dipolar dissociation (DD) channel e⁻ + SbF4 → F⁻ + [SbF3]⁺ + e⁻ (gas phase) / PBE0-D3(BJ)//ωB97X-D3(BJ) (remark: not checked against measurements) / thermochemical onset at 0 K 10.34 eV
B20 rhodium germanide, geometry optimized at the r²SCAN level / r2SCAN / Fermi velocity averaged over the Fermi surface 3.62 ×10⁵ m/s
the reaction SiF2N(CH3)2* → SiFN(CH3)2* + F* on Si-terminated MnP-type RhSi(011) (axes b < a < c) / rev-vdW-DF2 / Si-F bond length in the transition state (breaking bond) 2.07 Å / imaginary frequency of the transition state (magnitude, rigid slab) 210 cm⁻¹ / Bader charge on the adsorbate in the transition state (net) -0.34 e / ZPE correction to the forward barrier -0.04 eV
hafnium (P63/mmc), vacancy-mediated migration of W, substituting for Hf, as a complex with a vacant Hf site / RPBE on r2SCAN geometries (remark: not checked against measurements) / Em in the (001) plane 0.86 eV / upper bound on the 3D migration barrier 0.98 eV / energy of the highest solute–vacancy exchange transition state above the lowest-energy solute–vacancy pair 0.86 eV / vacancy–solute binding energy, positive for attraction 0.16 eV
gaseous WClBr4, name: tetrabromochlorotungsten / ωB97M-V without VV10//ωB97X-D3(BJ) (remark: not checked against measurements) / orientationally averaged static electronic polarizability 22.9 Å^3
amorphous InGaZnO4 bearing 6.9 OH groups per square nanometer, O atom (bonded to 2 O) of intact adsorbed O3, adsorption density 0.86 nm⁻² / r2SCAN on r2SCAN+rVV10 geometries (remark: one small patch, and a learned potential made the glass; the surface is metastable, as it has a lower form; a bond of the surface opens) / ground-state q_Bader(O) -0.06 e
Nb segregant at the coincidence interface between Cu(111) and β-Si3N4(0001), 1 solute per 0.50 nm², 9:1 surface unit cell match, twist angle 0°, Si3N4 strain -0.3% and -0.3% / r2SCAN (remark: not checked against measurements; an idealized interface, with no sites tried inside the Si3N4; the conductor would break within itself first; the fracture surfaces are metastable; includes a transfer of charge that parted faces wouldn't have) / free-surface segregation energy of a solute from a substitutional site in bulk Cu to the Si3N4 fracture surface (negative if bound) -1.60 eV
wurtzite cadmium sulfide, As(S) / DD-RSH-CAM (remark: this method missed its lab check) / (3+/+) charge transition level above the VBM 0.85 eV / (3+/+) charge transition level below the CBM 1.96 eV / (+/0) charge transition level above the VBM 0.91 eV / donor ionization energy (+/0) 1.90 eV / acceptor ionization energy (0/−) 1.39 eV / (0/−) charge transition level below the CBM 1.42 eV [observed: CdS (P63mc): defect level above the valence band 750 meV (for As, acceptor)]
first transition state in the aqueous cleavage of the Si-Si bond of SiH(OH)-Si on an edge of a ten-atom cage cut from silicon and capped with H, as on a (100) face (a cluster model of silicon) by OH⁻, 3 further explicit waters, etchant at 1 mol/L, associative path; at this point: Si-O forms and H transfer / ωB97M-V/SMD//B3LYP-D4 / Wiberg bond order between the central Si and the leaving Si 0.93 / IAO charge on the central Si atom 0.76 e / IAO atomic charge on the departing Si atom 0.00 e / forming-bond Si–O Wiberg index 0.12
amorphous mixed oxide of indium, gallium and zinc in the atomic proportions 3:1:2, In atom (bonded to 4 O; to 6 O without the defect; 2.50 Å from the defect) at interstitial H (charge +1; as a hydroxyl; nearest metals In at 2.5 Å, Zn at 2.5 Å, Zn at 2.5 Å, Ga at 2.7 Å and Ga at 3.0 Å) / HSE06 on r2SCAN geometries (remark: such values missed their lab check, which had only other elements; a learned potential made the glass) / ¹¹⁵In nuclear quadrupole coupling constant (C_Q) 130 MHz
amorphous Si3N4 surface with 4.3 NH2 nm⁻² and 4.3 NH nm⁻², reaction N-H* + MoO2Cl2 → N-MoO2Cl* + HCl at a full inhibitor layer of acetic acid (bound by AcOH + NH2* → C2H3O2* + NH3; 4.3 per nm²), in-plane cell area 1.16 nm² / HSE06-D3(BJ)//r2SCAN+rVV10 (remark: not checked against measurements; its edge-sharing tetrahedra may be unusually reactive; one patch of a glass that a learned potential made; the slab has a lower form) / apparent activation energy relative to the separated reactants 0.39 eV / surface reaction barrier starting from the adsorbed state 1.51 eV / energy of the adsorbed products relative to the separated reactants -0.37 eV / net reaction energy with reactants and products at infinite separation -0.05 eV
CsCl-type RhAl(110) / 4 atomic planes of hcp Ru(0001) / CsCl-type RhAl(110) junction, bottom-up, matched 5:10:5 in-plane cells, ≤ 3.3% lattice strain, aligned close-packed directions / r2SCAN (remark: an idealized interface) / net areal charge density σ_Bader of the lower RhAl 3.4 e/nm² / electrons lost per unit area by the Ru (Bader analysis, negative if gained) -6.8 e/nm² / Bader-partitioned net charge per unit area of the upper RhAl 3.4 e/nm²
bare CoSi2(111), ending in a Si-Co-Si trilayer, surface Co atom (bonded to 7 Si, and to Zr of the adsorbate; 0.6 Å below the adsorbate-free surface's top heavy atom; one of 3 alike) beside intact adsorbed Zr(NMe2)4, coverage 0.91 per nm² / RPBE ΔSCF on r2SCAN+rVV10 geometries (remark: its lab check passed, but had no case like this) / Co 2p3/2 relative binding energy (substrate line set to zero) -0.16 eV
amorphous In-Ga-Zn oxide (In:Ga:Zn = 2:2:1), O atom (bonded to 2 In, 1 Ga and 1 Zn at 1.89 to 2.15 Å), defect-free, quenched sample 5 / LAK on r2SCAN geometries (remark: such values missed their lab check; a learned potential made the glass) / ¹⁷O quadrupolar coupling constant C_Q -2.57 MHz
isolated system of one neutral iron atom and one neutral thallium atom, lowest-lying state found, unrestricted orbitals / scalar-relativistic LDA (remark: unlike r2SCAN's) / net number of unpaired spins at a separation of 1 Å 1 / net number of unpaired spins at a separation of 1.2 Å 3 / net number of unpaired spins at a separation of 1.6 Å 1
an isolated pair of neutral Zn and Y atoms, lowest electronic state found, spin-unrestricted / scalar-relativistic ωB97M-V (remark: unlike r2SCAN's) / net number of unpaired spins at a separation of 2.6 Å 1